Simulation summary

Ca2AgGa3Al4 in P-4m2
functional: HISS
density of states within about 0.4 eV of the Fermi level: 0.212 states/eV per atom

Mg$_2$ScPd$_2$ in P$\bar{3}$m1, No. 164, Cu$_\text{Mg}$ defect, on 1 of 12 sublattice sites
functional: r2SCAN+SOC
density of states within about 0.4 eV of the Fermi level: 0.511 states/eV per atom